Simulation summary

1. ordered Sn0.5Si0.25Ge0.25O2 (Imm2): HSE03 calculated band-gap energy 3.37 eV
2. Ti2AlN MAX phase, under biaxial strain of -1.6% in the (0001) plane: PW91 calculated band-gap energy 0.00 eV; vs experiment: unstrained Ti2AlN (MAX phase, P63/mmc): band gap = 0 eV (a metal, no gap)
3. InGa2N3 (P6_3mc): HSE06 hybrid DFT calculated band-gap energy 1.56 eV
4. ordered Cd0.5Hg0.5Se0.5Te0.5 (R3m), under an applied pressure of 3 GPa: RPBE calculated band-gap energy 0.00 eV
5. GaSe (gallium selenide), two-dimensional structure: HSE06@PBE calculated band-gap energy 2.79 eV
6. SnSe (tin selenide) (Cmcm), uniaxial strain ∥ [100]: -1.5%, transverse dimensions constant: HSE06@PBE (remark: doubtful: the k-points may have missed a band edge, or a crossing of bands) calculated band-gap energy 0.68 eV; vs experiment: unstrained SnSe (Pnma): band gap = 0.9 eV (indirect)
7. K5AuPSb (P6_3mc): GGA-PBE calculated band-gap energy 0.84 eV
8. ordered Ge0.25Si0.75 (C2/m), [100] axis strained uniaxially by +1.5%: WC calculated band-gap energy 0.36 eV